Computed values

compound	space group	system	functional	remark	result
Ni3N	P6322	-1.2% biaxial strain in the (10-10) plane	DFT-r2SCAN	-	lowest zone-center optical phonon frequency (negative if imaginary) 142.2 cm-1
TiSi2C3	P6_3mc, #186	uniaxially strained by +2% along [0001]	DFT-PBEsol	-	lowest zone-center optical phonon frequency (negative if imaginary) 44.24 cm-1; directionally averaged lattice thermal conductivity κ_L at 300 K 112.2 W/m-K; 300 K lattice thermal conductivity (LTC) transverse to the c axis 145.5 W/m-K; phonon thermal conductivity along the c-axis at 300 K 45.55 W/m-K; mean κ_lat of the monoisotopic crystal at T = 300 K 125.0 W/m-K
Ga3PBi2	P3m1, #156	-	DFT-PBEsol	-	lowest zone-center optical phonon frequency (negative if imaginary) 27.45 cm-1
V3IrGeSi3	R3	-	PET-OMat-S (machine-learned potential)	-	lowest zone-center optical phonon frequency (negative if imaginary) 120.1 cm-1
AgF2	P21/c	-	DFT-r2SCAN	-	lowest zone-center optical phonon frequency (negative if imaginary) 46.26 cm-1
BaSrAu4Ag2Zn4	C2/m, #12	-	PET-OMAD-S (machine-learned potential)	-	lowest zone-center optical phonon frequency (negative if imaginary) 42.29 cm-1
Zn2AuCu	P4/mmm, #123	-	DFT-PBEsol	-	lowest zone-center optical phonon frequency (negative if imaginary) 93.63 cm-1
CuWS4	P2/c	-	DFT-PBEsol	-	lowest zone-center optical phonon frequency (negative if imaginary) -76.05 cm-1
chalcopyrite silver indium sulfide	I-42d, #122	-	DFT-HSE06	-	lowest zone-center optical phonon frequency (negative if imaginary) 38.92 cm-1
TaZr2Mn	Immm, #71	-	DFT-r2SCAN	-	lowest zone-center optical phonon frequency (negative if imaginary) 84.67 cm-1
ordered BeTe0.75Se0.25	Amm2, #38	under biaxial strain of +3% in the (010) plane	AM05	-	lowest zone-center optical phonon frequency (negative if imaginary) 32.11 cm-1
CaZnOS (calcium zinc oxysulfide)	P6_3mc, #186	uniaxially strained by +0.75% along [11-20]	r2SCAN+D3(BJ)	-	lowest zone-center optical phonon frequency (negative if imaginary) 72.47 cm-1; average ε_∞ 4.455; zero-frequency electronic refractive index (directional average) 2.111
La2AgIn3	P3m1, #156	at p = 1.5 GPa	DFT-HSE06	-	lowest zone-center optical phonon frequency (negative if imaginary) 77.93 cm-1
Mg3AlGaSe6	R3m, #160	uniaxially strained by +3% along [1-100]	rVV10	-	lowest zone-center optical phonon frequency (negative if imaginary) 20.23 cm-1
RaS2	C2/c, #15	+1.6% (001) biaxial strain, out-of-plane dimension fixed	HISS	-	lowest zone-center optical phonon frequency (negative if imaginary) 50.63 cm-1
TiAl3-type VPd3	-	under biaxial strain of -1% in the (001) plane	MACE-MPA-0 (machine-learned potential)	-	lowest zone-center optical phonon frequency (negative if imaginary) 119.4 cm-1
HgGa4Bi4Te	R3m, #160	cell parameters taken from HgGa4Sb4Te	DFT-PBEsol	-	lowest zone-center optical phonon frequency (negative if imaginary) 13.13 cm-1
Ta2HfSi6	C222, #21	-	DFT-PBEsol	-	lowest zone-center optical phonon frequency (negative if imaginary) 91.50 cm-1; electron-phonon coupling strength λ 0.245; electron mean free path at 300 K 17.16 nm
B2CO	I-42d	at 5 GPa	DFT-r2SCAN	-	lowest zone-center optical phonon frequency (negative if imaginary) 373.1 cm-1; average ε_∞ 4.819; zero-frequency electronic refractive index (directional average) 2.195; birefringence Δn (n_e − n_o) 0.011
Th3Te3H3IBr2	Cm, #8	-	r2SCAN+D3(BJ)	-	lowest zone-center optical phonon frequency (negative if imaginary) 57.40 cm-1
rock-salt zirconium nitride	Fm-3m, #225	-2.4% (111) biaxial strain, out-of-plane dimension fixed	DFT-r2SCAN	-	lowest zone-center optical phonon frequency (negative if imaginary) 530.1 cm-1
TaNbSi2C4	P3m1	-	HSE12s	-	lowest zone-center optical phonon frequency (negative if imaginary) 74.05 cm-1
Sr2ZnGa3Al4	P-4m2, #115	-	PET-OMAD-S (machine-learned potential)	-	lowest zone-center optical phonon frequency (negative if imaginary) 35.92 cm-1
NiAs-type PtSn	-	+1.5% (0001) biaxial strain, out-of-plane dimension fixed	PET-OMat-S (machine-learned potential)	-	lowest zone-center optical phonon frequency (negative if imaginary) 67.45 cm-1
Co4N	Pm-3m	+2% uniaxial strain along [111]	DFT-r2SCAN	-	lowest zone-center optical phonon frequency (negative if imaginary) 129.7 cm-1
Pb2CdS2Se	Cm, #8	under biaxial strain of +2% in the (001) plane	DFT-r2SCAN	-	lowest zone-center optical phonon frequency (negative if imaginary) 35.91 cm-1; average ε_∞ 10.15; zero-frequency electronic refractive index (directional average) 3.186
Ru2CO	R3m	-	PET-OMAD-S (machine-learned potential)	-	lowest zone-center optical phonon frequency (negative if imaginary) 145.0 cm-1
BaZn2GeAl	I4mm	-	SevenNet-0 (machine-learned potential)	doubtful: it relaxed to a cell whose proportions differ from the given one's by over 8%	lowest zone-center optical phonon frequency (negative if imaginary) 49.05 cm-1
MoAlN2	I41/amd	-	DFT-PBEsol	-	lowest zone-center optical phonon frequency (negative if imaginary) -125.0 cm-1
Cs2P2SO5	Imm2	+2% biaxial strain in the (001) plane	DFT-r2SCAN	-	lowest zone-center optical phonon frequency (negative if imaginary) -48.41 cm-1; average ε_∞ 2.279; zero-frequency electronic refractive index (directional average) 1.510
InAl3P3Sb	P3m1	-	DFT-r2SCAN	-	lowest zone-center optical phonon frequency (negative if imaginary) 51.25 cm-1
BaCaSb	P4/nmm, #129	-	PET-OMat-S (machine-learned potential)	-	lowest zone-center optical phonon frequency (negative if imaginary) 52.41 cm-1